DFT results

| Formula | Space group | Functional | Net magnetic moment [μB per atom] |
|---|---|---|---|
| hexagonal CaPd3Si2 | P6/mmm | r2SCAN meta-GGA | 0.00 |
| tetragonal Li5CrS3 | P4/nmm | r2SCAN meta-GGA | 0.00 |
| orthorhombic Na3WN3 | Aem2 | r2SCAN meta-GGA | 0.00 |
| cubic MgTiOsSn | F-43m | r2SCAN meta-GGA | 0.00 |
| orthorhombic GdSb2 | Cmce | r2SCAN+rVV10 | 0.00 |
| orthorhombic Ca2Rh2CuSi3 | Amm2 | r2SCAN meta-GGA | 0.00 |
| trigonal Sn2B2O3Te2 | P3 | r2SCAN+rVV10 | 0.00 |
| tetragonal TcSi2 | I4/mmm | r2SCAN meta-GGA | 0.00 |